First-principles data

Compound	Space group	System	Method	Remark	Result
P₄W	C2/m	-	PBEsol	-	formation energy per atom -0.3 eV atom⁻¹
NbNiTi	I4mm	-	PBEsol	-	average volume per atom 15 A^3/atom
LaO₄Sb	C2/c	-	r2SCAN+D4	-	formation energy per atom -2.6 eV atom⁻¹
Br₂H₄MgO₂	C2/m	-	evGW@r2SCAN	-	calculated VBM–CBM gap 8.3 eV
Mg₆O₈Ti	Fm3̄m	-0.75% [001] uniaxial strain	SevenNet-0 (machine-learned potential)	-	E(ε) − E(0) 0.271 meV per atom; uniaxial stress (+ tensile, − compressive) -1.125 GPa
Cl₆Hg₂Mg	C2/m	-	r2SCAN+D3(BJ)	-	average volume per atom 25 A^3/atom
C₂NbSi	R3m	-	PET-MAD-S 1.6 (machine-learned potential)	-	Hill-averaged shear modulus GH 98.32 GPa; Hill-averaged Young's modulus 253.2 GPa; stiffness matrix element C11 354.2 GPa; stiffness matrix element C12 77.91 GPa; stiffness matrix element C13 135.9 GPa; stiffness matrix element C33 391.7 GPa
epsilon1-Cu3Ge	Pmmn	-	r2SCAN+SOC	-	DOS within ~0.2 eV of EF 0.265 states/eV per atom
KRbS	P4₂/mmc	-	HSE06	-	average volume per atom 37 A^3/atom
Si4GeC3	P-43m	+1.6% biaxial strain in the (001) plane	PET-MAD-S 1.6 (machine-learned potential)	-	lowest zone-centre optic mode frequency (negative when imaginary) 227.0 cm⁻¹
AgSn₂	R3̄m	-	LDA	-	formation energy per atom 0.0 eV atom⁻¹
YHfIn2	P4/mmm	-	HSE06	doubtful: it includes the strain energy of another functional's geometry	formation energy per atom -0.3 eV atom⁻¹
AlB₄N₅	I4̄m2	-	GFN1-xTB (tight binding)	-	stiffness matrix element C33 547.4 GPa; stiffness matrix element C44 226.1 GPa; ν_VRH 0.201; Vickers hardness (empirical model) 33.59 GPa; speed of sound (longitudinal, polycrystalline) 13.27 km/s; polycrystalline transverse sound velocity 8.120 km/s
Al₃Si₂	R3̄m	cell parameters taken from Ga₂Al₃	HSE06	-	DOS within ~0.2 eV of EF 0.350 states/eV per atom
Al₅GaInP₄Sb₃	Cm	-	r2SCAN	-	formation energy per atom -0.4 eV atom⁻¹
CHfNZr	P4/mmm	-	LDA	-	lowest zone-centre optic mode frequency (negative when imaginary) 190.6 cm⁻¹
GaMnPtRh	F4̄3m	-	PBEsol	-	DOS within ~0.2 eV of EF 0.547 states/eV per atom; mean carrier speed at the Fermi energy 4.236 10⁵ m/s; spin polarisation of the electronic states near the Fermi level -17.01 %; max. atomic spin moment ms 3.718 μB
ordered Al₀.₇₅Ga₀.₂₅P₀.₅As₀.₅	Amm2	-0.8% [100] uniaxial strain	r2SCAN-L	-	average volume per atom 21 A^3/atom
NbO₈Si₂Y	I4̄m2	-	TM	-	directionally averaged hole effective mass (harmonic mean) 2.450 m_e
Ga2Al3PAs4	R3m	-	r2SCAN	-	directionally averaged hole effective mass (harmonic mean) 0.227 m_e
Rb2MgSiSe4	I-42m	on the lattice of Rb2MgSiS4	PBEsol	without LO-TO splitting	highest phonon wavenumber at q = 0 (without LO–TO splitting) 422 cm⁻¹
AlAs₄Ga₅Sb₂	P3m1	-	HSE06	-	calculated VBM–CBM gap 0.4 eV
Cd₆HgTe₇	R3m	-	PET-OMat-S (machine-learned potential)	-	Hill-averaged shear modulus GH 12.76 GPa; Hill-averaged Young's modulus 34.03 GPa; stiffness matrix element C11 54.72 GPa; stiffness matrix element C12 25.20 GPa; stiffness matrix element C13 21.74 GPa; stiffness matrix element C33 58.57 GPa
AuH₅K₂	I4mm	-	r2SCAN	doubtful	directionally averaged hole effective mass (harmonic mean) 1.734 m_e